| formula | space group | case | theory | remark | result |
|---|---|---|---|---|---|
| In2Sc2P3F3 | #5 | - | HSE06 hybrid DFT | - | calculated bandgap 1.2 eV |
| Nb2GaAlO8 | #8 | - | DFT (PBEsol) | doubtful | m_e* 1.41 m0 |
| Fe3MnN4 | #7 | - | r2SCAN meta-GGA | - | calculated bandgap 0.0 eV |
| Zn2Cd2Se3Te | #5 | biaxially strained by +1% in the (001) plane | r2SCAN meta-GGA | - | calculated bandgap 1.2 eV |